| compound | case | functional | distance from the H atom to its nearest neighbour, P (charge +1) [Å] | distance from the H atom to its nearest neighbour, In (charge -1) [Å] |
|---|---|---|---|---|
| indium monophosphide | point defect H_i | r2SCAN+rVV10 | 1.39 | 2.09 |